First-principles data

We ran PBEsol on HSE06 geometries on iron at an interstitial site in diamond-cubic Ge (at the measured lattice, charge +1, spin 3/2, about C3v symmetry, nucleus: Ge with 4 Ge at 2.44 to 2.49 Å and 1 Fe at 2.92 Å, 2.92 Å from the atom with the most spin, mean of 3 alike) (remark: the isotropic part lacks core polarization) and found that its isotropic ⁷³Ge hyperfine coupling a is -4.00 MHz and its axial ⁷³Ge hyperfine coupling b (A∥ = a + 2b) is 0.24 MHz.